HSE gives H(i)-Ti(Al) in α-Al2O3 a binding energy (positive if they attract) (Fermi level at the valence band's top) of -0.40 eV, a binding energy (positive if they attract) (Fermi level at mid-gap) of 0.11 eV, a binding energy (positive if they attract) (Fermi level at the conduction band's bottom) of 0.45 eV and a binding energy (positive if they attract) (between neutral defects) of 2.01 eV.
HSE gives Nb(Zr)-Hf(Zr) in baddeleyite (ZrO2) a binding energy (positive if they attract) (Hf_Zr(0) + Nb_Zr(+1) → Hf_Zr–Nb_Zr(+1)) of 0.01 eV, a binding energy (positive if they attract) (Hf_Zr(0) + Nb_Zr(0) → Hf_Zr–Nb_Zr(0)) of 0.00 eV and a binding energy (positive if they attract) (Hf_Zr(0) + Nb_Zr(-1) → Hf_Zr–Nb_Zr(-1)) of 0.01 eV.